{"compound": "Au4Ca4BiSb3", "space_group": "P-43m", "method": "PET-MAD-S 1.6 (machine-learned potential)", "K_0 [GPa]": 57}
{"compound": "Rb3SbTe3", "space_group": "R3m", "method": "MACE-MPA-0 (machine-learned potential)", "K_0 [GPa]": 10}